First-principles data

Formula, Symmetry, Functional, Result, measured
Ga3SiCN3, #6, "r2SCAN, averaged at 300 K, over all directions", average hole effective mass 0.86 m_0, -
olivine magnesium orthogermanate, -, "a calculation of effective masses (r2SCAN on HSE06's structure, without spin-orbit coupling)", average hole effective mass 2.49 m_0; effective hole mass m_h* along the direction of smallest mass 1.63 m_0; highest hole effective mass in any crystal direction 5.53 m_0; hole density-of-states effective mass 2.85 m_0; splitting between the top two valence bands at the VBM 0.06 eV; minimum splitting between the top two valence bands near the VBM 0.00 eV, -
chalcopyrite copper gallium disulfide, -, "r2SCAN, averaged at 300 K, over all directions", average hole effective mass 0.91 m_0, hole mass = 0.69 m_e (chalcopyrite)
GaSiO3, C2/c, "r2SCAN+rVV10, averaged at 300 K", average hole effective mass 3.51 m_0, -
BiInO3, Pna21, "r2SCAN+rVV10, without spin-orbit coupling, averaged at 300 K, over all directions", average hole effective mass 2.91 m_0, -
rhombohedral barium titanium oxide, -, "r2SCAN+rVV10, averaged at 300 K", average hole effective mass 2.02 m_0, -
Zn2BeO3, Imm2, "r2SCAN+rVV10, averaged at 300 K", average hole effective mass 1.30 m_0, -
SrZrN2, #166, "r2SCAN, averaged at 300 K, over all directions", average hole effective mass 0.55 m_0, -
hafnium(IV) selenide, #164, "a calculation of effective masses (r2SCAN on HSE06+D3's structure, without spin-orbit coupling)", average hole effective mass 0.41 m_0; effective hole mass m_h* along the direction of smallest mass 0.17 m_0; highest hole effective mass in any crystal direction 1.55 m_0; hole density-of-states effective mass 0.85 m_0; splitting between the top two valence bands at the VBM 0.15 eV; minimum splitting between the top two valence bands near the VBM 0.06 eV, -
Sr16Rh8Ta7SbO48, I4/m, "r2SCAN, without spin-orbit coupling, averaged at 300 K, over all directions", average hole effective mass 2.46 m_0, -
Zn3TeS2, #9, "r2SCAN+rVV10, without spin-orbit coupling, averaged at 300 K, over all directions", average hole effective mass 0.64 m_0, -
half-Heusler ScNiBi, #216, "r2SCAN+rVV10, without spin-orbit coupling, averaged at 300 K, over all directions", average hole effective mass 0.38 m_0, -
La4O4Se3, #38, "r2SCAN, averaged at 300 K, over all directions", average hole effective mass 0.39 m_0, -
ordered NiSn0.0625Si0.9375O3, #1, "r2SCAN+U, without spin-orbit coupling, averaged at 300 K, over all directions", average hole effective mass 9.43 m_0, -
CuCdAlTe3, #20, "a calculation of effective masses (r2SCAN on HSE06's structure, without spin-orbit coupling)", average hole effective mass 0.85 m_0; effective hole mass m_h* along the direction of smallest mass 0.81 m_0; highest hole effective mass in any crystal direction 0.90 m_0; hole density-of-states effective mass 1.81 m_0; splitting between the top two valence bands at the VBM 0.02 eV; minimum splitting between the top two valence bands near the VBM 0.01 eV, -
LiAgSiF6, #163, "r2SCAN+rVV10, averaged at 300 K", average hole effective mass 5.44 m_0, -
KSn(SO4)F, #2, "r2SCAN+rVV10, averaged at 300 K", average hole effective mass 1.28 m_0, -
CdAlSbS, #9, "r2SCAN+rVV10, without spin-orbit coupling, averaged at 300 K, over all directions", average hole effective mass 0.76 m_0, -
TlSmS2, #166, "r2SCAN, averaged at 300 K, over all directions", average hole effective mass 0.38 m_0, -
Li3PaS4, #13, "r2SCAN+rVV10, without spin-orbit coupling, averaged at 300 K, over all directions", average hole effective mass 1.46 m_0, -
SrLa2O4, Fd-3m, "r2SCAN+rVV10, averaged at 300 K", average hole effective mass 4.20 m_0, -
pyrochlore gadolinium zirconate, -, "r2SCAN+rVV10, without spin-orbit coupling, averaged at 300 K, over all directions", average hole effective mass 1.56 m_0, -
TlBS2, #166, "r2SCAN, averaged at 300 K, over all directions", average hole effective mass 2.44 m_0, -
ilmenite NaBiO3, R-3, "r2SCAN+rVV10, without spin-orbit coupling, averaged at 300 K, over all directions", average hole effective mass 11.49 m_0, -
Ho4O4S3, Amm2, "r2SCAN+rVV10, without spin-orbit coupling, averaged at 300 K, over all directions", average hole effective mass 0.89 m_0, -
keutschite (AgCu2AsS4), -, "r2SCAN, averaged at 300 K, over all directions", average hole effective mass 0.61 m_0, -
Sr2SiS4, P21/m, "r2SCAN, averaged at 300 K, over all directions", average hole effective mass 1.34 m_0, -
SnSi2O6, #15, "r2SCAN+rVV10, averaged at 300 K", average hole effective mass 4.44 m_0, -
CdAu2SnTe2Se2, #5, "r2SCAN+rVV10, without spin-orbit coupling, averaged at 300 K, over all directions", average hole effective mass 0.74 m_0, -
strontium zincate, #62, "r2SCAN+rVV10, averaged at 300 K", average hole effective mass 2.17 m_0, -
calcite-type gallium orthoborate, -, "r2SCAN+rVV10, averaged at 300 K", average hole effective mass 2.38 m_0, -
kesterite Ag2ZnGeS4, -, "a calculation of effective masses (r2SCAN on HSE06's structure, without spin-orbit coupling)", average hole effective mass 1.22 m_0; effective hole mass m_h* along the direction of smallest mass 1.07 m_0; highest hole effective mass in any crystal direction 1.31 m_0; hole density-of-states effective mass 1.90 m_0; splitting between the top two valence bands at the VBM 0.21 eV; minimum splitting between the top two valence bands near the VBM 0.14 eV, -